Simulation summary

Te-I, -1.5% biaxial strain in the (0001) plane by PBE+D3(BJ) => frequency of the lowest Γ-point optical mode (negative values denote imaginary frequencies) 76.34 cm⁻¹
ScBiO3 (space group No. 221) by MACE-MPA-0 (machine-learned potential) => ΔH_f -2.19 eV per atom
Er10NiAl3 (space group No. 194) by PBE => ΔH_f -0.28 eV per atom
PbCaFeBiO6 (space group No. 216), on the lattice of PbCaFeNbO6 by PBE => mean NN distance 2.082 angstrom, ⟨d⟩ from the Bi site to its 6 NNs 2.139 angstrom